Simulation summary

Task: estimate the PET-OMat-S (machine-learned potential) result for Ca2TiMnO6 (space group P4/mmm) (remark: not the ground state).
Answer: bulk modulus B0 156 GPa

Q: What does PBEsol give for CdHgSSe (space group P3m1)?
A: The bulk modulus B0 is 55 GPa.

Q: What does SevenNet-l3i5 (machine-learned potential) give for Sr2PbTiO6 (space group P4/mmm)?
A: The bulk modulus B0 is 128 GPa.

Task: estimate the MACE-MPA-0 (machine-learned potential) result for InBNAs (space group P3m1).
Answer: bulk modulus B0 73 GPa

Task: estimate the PBE result for In2GaP3 (space group P3m1).
Answer: bulk modulus B0 63 GPa

Q: What does SevenNet-0+D3(BJ) (machine-learned potential) give for BiIn3O6 (space group R3)?
A: The bulk modulus B0 is 136 GPa.

Task: estimate the PBEsol result for Sr2ScTaO6 (space group Amm2).
Answer: bulk modulus B0 157 GPa

Q: What does PBE give for BiSc2N3 (space group Immm)?
A: The bulk modulus B0 is 163 GPa.